Calculated properties

compound, space group, method, ΔEf [eV atom⁻¹]
Ag₂GaAl₂, No. 164, r2SCAN meta-GGA, 0.09